Computed values

Task: estimate the rev-vdW-DF2 result for the band of the bend of CH bonded to two C and Hf (mixed with the C-C stretch of CH bonded to two C and Hf; the 4th highest in wavenumber of 6 such; 2 modes per cell) at the reacting site before the step O-H* + (O)2Hf(C5H5)(NMe2)* → (O)3Hf(C5H5)* + HNMe2 (earlier: HfCp(NMe2)3 binds at O-H and loses NMe2 as HNMe2, then the grafted group loses NMe2 as HNMe2 to another O-H) on amorphous SiO2 with 4.1 OH per nm² (1.5 nm² cell) (remark: not checked against measurements; one small patch, and a learned potential made the glass).
Answer: infrared intensity (per cell, field normal to the surface) 21 km/mol